Within r2SCAN ΔSCF on r2SCAN+rVV10 geometries, a C atom (in C3H9Si; bonded to 3 H and Si; one of 3 alike) of reacted SiHMe3 (split into C3H9Si (on O) and H (on O)) on Ir(111)-(2×2)-O (θ = 1/4, fcc sites) (areal coverage of 0.98 per square nanometer) (remark: not checked against measurements; other products may be lower) is found to have a core-level C 1s binding-energy shift (relative to C bonded to 3 H and Si in gaseous SiHMe3, after adding the adsorbate-free surface's work function) of -0.70 eV, an initial-state part of the C 1s shift (relative to C bonded to 3 H and Si in gaseous SiHMe3, after adding the adsorbate-free surface's work function) of 1.28 eV and a final-state (screening) part of the C 1s shift (relative to C bonded to 3 H and Si in gaseous SiHMe3, after adding the adsorbate-free surface's work function) of -1.98 eV.
a Ga dangling bond back-bonded to three N atoms near the Al$_2$O$_3$/Al$_{0.25}$Ga$_{0.75}$N(0001) interface (0.9 Å into the Al0.25Ga0.75N from interface 1, the Ga face, (0001), of Al0.25Ga0.75N against Al2O3, total charge 0, reaction: Ga-H + H2O → Ga-OH + H2) was studied in r2SCAN+rVV10 + transition-state theory with a kT/h prefactor (remark: one path at one site in one model; the products have a lower arrangement; not checked against measurements), where its log10 of the zero-point-corrected reverse rate per second (at 125 °C) equals 3.7 and its log10 of the zero-point-corrected reverse rate per second (at 400 °C) equals 7.7.
Within PBEsol (partly with r2SCAN force constants) + T-matrix and Boltzmann transport, O$_\text{i}$ in wurtzite aluminum nitride [P6$_3$mc] (charge state +1, 1 unpaired electron, free-carrier scattering neglected, defect concentration 1 × 10²⁰ cm⁻³) (remark: the same calculation in r2SCAN missed its lab check on dopants that give free carriers; the defect's scattering is probably a little low; leaves out scattering by the defect's spin or reorientation) is found to have a mean phonon-defect scattering rate from the force-constant change alone (2 THz) of 0.51 ns⁻¹, a mean phonon-defect scattering rate from the force-constant change alone (3 THz) of 3.3 ns⁻¹, a mean phonon-defect scattering rate from the force-constant change alone (4 THz) of 17 ns⁻¹, a mean phonon-defect scattering rate from the force-constant change alone (6 THz) of 130 ns⁻¹, a mean phonon-defect scattering rate from the force-constant change alone (8 THz) of 98 ns⁻¹ and a mean phonon-defect scattering rate from the force-constant change alone (12 THz) of 47 ns⁻¹.
Within HSE06 on r2SCAN geometries, an In atom (bonded to 6 O at 2.10 to 2.35 Å) (the higher in coupling of 2 such) in amorphous indium gallium zinc oxide with an atomic ratio of In:Ga:Zn = 5:1:6 (quenched structure 2, no defects) (remark: such values missed their lab check, which had only other elements; a learned potential made the glass) is found to have a quadrupole coupling C_Q of ¹¹⁵In of 274 MHz.